When monoclinic Br5 F2 K1 Mo2 (space group C2) is calculated with r²SCAN, the maximum altermagnetic splitting ΔE_max is 0.14 eV, the average altermagnetic (AM) splitting of opposite-spin bands is 0.024 eV and the E(lowest non-altermagnetic order) − E(lowest altermagnetic order) is 0.5 meV per magnetic atom.
When tetragonal Co1 H5 Na2 (space group P4/mmm) (start: HSE06) is calculated with G0W0 from HSE06, the minimum direct energy gap Eg from HSE06-based G₀W₀ is 3.89 eV and the minimum direct gap minus fundamental gap (G0W0 on HSE06) is 0.13 eV.
When orthorhombic molybdenum trifluoride (space group Pnma) is calculated with r²SCAN, the magnetic moment per atom is 0.00 μ_B/atom.
We ran r²SCAN on cubic Ga2 Ir1 Rh1 (space group Fm-3m) and found that its formation enthalpy is -0.59 eV/atom.
We ran GGA-PBE on cubic ordered TiTa0.5Nb0.5 (space group F-43m) and found that its shear modulus G is 28 GPa and its modulus of elasticity is 79 GPa.
When Sr(N3)2 (Fddd) is measured, the density is 2.73 g/cm³. We ran r2SCAN+rVV10 on tetragonal strontium azide (space group I422) and found that its density is 2.80 g/cc, its energy above the convex hull of competing phases is 58 meV/atom and its crystal binding energy relative to isolated atoms is 4.65 eV/atom.
We ran r2SCAN+U+rVV10 on monoclinic Cl6 Rb1 V1 W1 (space group Cm) and found that its formation enthalpy is -1.52 eV/atom.
When tetragonal Fe1 O6 Ru1 Sr2 (space group P4/mbm) is calculated with r2SCAN+U, the magnetic moment per atom is 0.00 μ_B/atom.
When ThCr2Si2-type BaRu2As2 is calculated with GGA-PBE, the density is 7.49 g/cc, the energy above the convex hull of competing phases is -139 meV/atom, the crystal binding energy relative to isolated atoms is 4.96 eV/atom and the Fermi-level density of states is 0.35 per eV per atom.
When Ba2Cu2ThSe5 (space group C2/m) is calculated with r²SCAN, the energy to release solid Se is 0.88 eV per Se atom and the mass of selenium liberated in step 1 relative to initial sample mass is 7.7 %.
When tetragonal Fe1 Li1 Te2 (space group I-42d) is calculated with r2SCAN+rVV10, the mean atomic volume is 28.8 Å3/atom.
We ran GGA-PBE on orthorhombic Al3 Pt4 Rh1 (space group Pbam) and found that its shear modulus G is 74.8 GPa and its modulus of elasticity is 200 GPa.
We ran r²SCAN on orthorhombic Mg2 Mn1 O4 (space group Imma) and found that its formation enthalpy is -2.59 eV/atom.
When tetragonal Ga2 Li1 Mo1 (space group I4/mmm) is calculated with r²SCAN, the mean atomic volume is 14.3 Å3/atom.
We ran r²SCAN on rhombohedral Ca2 Na13 P3 U2 (space group R-3m) and found that its formation enthalpy is -0.41 eV/atom.
When monoclinic ordered Ca2Mg0.5Hg0.5P2 (space group Cm) is calculated with HSE, the theoretical band gap is 1.77 eV.